Computed values

crystal	symmetry	case	method	remark	surface energy γ [J/m2]
ZrWMo	Imma	(013) surface	r2SCAN	-	2.90
CuPd(HCO3)(NO3)3	P2_1, No. 4	(100) surface	r2SCAN+U+rVV10	-	0.14
NiHf(BO3)2	R-3, No. 148	(10-14) surface	r2SCAN+U	-	1.08
LiY2SbO6	P2_1/c, No. 14	(011) surface, another cut	r2SCAN	perhaps lowered by a distortion	1.47
Ca3SbBO3	P6_3/mmc, No. 194	(11-24) surface	r2SCAN	-	0.94
MnCo2Si2	P-3m1	(02-21) surface	r2SCAN	-	1.78
Mn3Fe	Pmmm, No. 47	(011) surface	r2SCAN	-	2.17
La5Ge3	C2/m, No. 12	(110) surface	r2SCAN	-	0.89
BaYHO2	P4/mmm, No. 123	(102) surface	r2SCAN	-	0.71
Nb6O	Fddd, No. 70	(013) surface	r2SCAN	-	2.22
AgPd7O12	P2/m, No. 10	(100) surface	r2SCAN	-	1.23
LuGaZrSn4O13	C2/m	(001) surface	r2SCAN	may be polar	1.19
TiGeSe3	Fddd, No. 70	(011) surface	r2SCAN+rVV10	-	0.35
Cu2Nb7TcO20F	Cm, No. 8	(20-1) surface	r2SCAN	perhaps lowered by a distortion	0.95
Cu3NiO6	Cmmm, No. 65	(021) surface	r2SCAN	-	1.18
ZrRuIr2	P4/mmm, No. 123	(111) surface	r2SCAN	-	2.40
Pt2ZnAl	P4/mmm, No. 123	(112) surface	r2SCAN+rVV10	-	1.81
Mg2HgSn3I12	P-1, No. 2	(001) surface	r2SCAN	-	0.02
RuTeS	Pbca	(101) surface	r2SCAN+rVV10	-	1.28
Hf3Mo2Si4	P212121	(031) surface	r2SCAN	-	2.10
BaPdPtTlIn	P4/nmm	(100) surface	r2SCAN	-	0.68
Mg4In5	Cmmm, No. 65	(010) surface	r2SCAN+rVV10	-	0.71
Sr4Ag2O5	C2/m, No. 12	(10-2) surface	r2SCAN	-	0.69
MgSc8(SH)6Se2S8	C2, No. 5	(001) surface	r2SCAN	-	0.40